Computed values

## NaLaZrO4 (Pnma)
hybrid DFT (HSE06) results
computed energy gap: 5.48 eV

## Rb3H2(OH) (P2/m)
r²SCAN+rVV10 results
computed energy gap: 3.66 eV

## CaThTcH6 (F-43m)
DFT (r2SCAN) results
computed energy gap: 0.00 eV

## ScCuAsBr (P-3m1)
hybrid DFT (HSE06) results
computed energy gap: 1.40 eV